When a Sn substitutional on In in CuAu-type InGaAs2 (In and Ga in alternate (001) planes (the real alloy is mostly random), charge +1, atom: As with 2 Ga at 2.52 Å, 1 Sn at 2.62 Å and 1 In at 2.65 Å, 2.6 Å from the defect) is calculated with HSE06 ΔSCF on r2SCAN geometries (remark: such values missed their lab check; one k-point can split like atoms by about 0.3 eV), the As 3d core-level binding energy shift from the defect-free crystal is 0.52 eV. When an As atom (bonded to 1 Ga at 2.46 Å, 1 Al at 2.51 Å and 1 In at 2.69 Å; 0.0 Å from the defect's centre; 0.8 Å into the In0.5Ga0.5As from the interface) at an As dangling bond (backed by one Al, one Ga and one In) (charge -1; 0.8 Å into the In0.5Ga0.5As from the interface) in a stack of Al2O3 on In0.5Ga0.5As(001) (As-term.) is calculated with r2SCAN ΔSCF on HSE06 geometries (remark: atoms' shifts narrowly missed their lab check; one small model of the interface; the alloy is an ordered stand-in), the shift in the arsenic 3d core-electron binding energy from its mean inside the pristine In0.5Ga0.5As is -0.56 eV.